Simulation summary

Within RPBE, a single gold adatom on rhodium (111) subjected to 1.5% in-plane biaxial compression (remark: the same calculation in r2SCAN+rVV10 missed its lab check on metal adatoms) is found to have an adatom adsorption energy, E_ads = E(slab+atom) − E(slab) − E(atom) of -2.415 eV.
Within RPBE, a single gold adatom on copper (111) subjected to 3% in-plane biaxial compression (remark: the same calculation in r2SCAN+rVV10 missed its lab check on metal adatoms) is found to have an adatom adsorption energy, E_ads = E(slab+atom) − E(slab) − E(atom) of -2.333 eV.
a single Zn adatom on Ir(111) was studied in RPBE (remark: the same calculation in r2SCAN+rVV10 missed its lab check on metal adatoms), where its adatom adsorption energy, E_ads = E(slab+atom) − E(slab) − E(atom) equals -1.177 eV.
Within PBEsol, a single osmium adatom on the chlorine-terminated (111) surface of silicon (one chlorine atom per top-layer atom) (remark: the same calculation in r2SCAN+rVV10 missed its lab check on metal adatoms; a lower site was missed; the adatom is only metastable, as it can enter the surface; the adatom is metastable, as it's lower once it enters or rearranges the surface; it lies within the top layers, so is no ordinary adatom) is found to have an adatom adsorption energy, E_ads = E(slab+atom) − E(slab) − E(atom) of -6.308 eV.